Simulation summary

TaTiSi₄ (No. 22) was studied in PET-OMAD-S (machine-learned potential), where its volume equals 14 Å³/atom.
Within DFT (PBE), Sr3CaSe4 (Cmmm) is found to have a formation energy of -2.0 eV/atom.